When barium thorium sulfide (Ba3ThS7) (No. 44) is calculated with HSE, the theoretical Eg^dir is 2.92 eV.
We ran HSE on neodymium gallium oxide (NdGaO3) (No. 62) (remark: 4f levels left out) and found that its theoretical VBM–CBM gap is 5.55 eV. Measurements on it find a band gap of 3.8 eV (single crystal).
When palladium silver sulfide (Pd6Ag2S) (No. 225) is calculated with Boltzmann equation in r2SCAN, the relative coherence contribution to the lattice thermal conductivity at 300 K (r2SCAN) is 17.72 % and the mean fractional phonon linewidth ⟨Γ/ω⟩ at T = 300 K from r²SCAN is 4.4 %.
When a (010) slab of AgCuCdSiSe4 (No. 7) is calculated with r²SCAN, the E_surf is 0.17 J/m².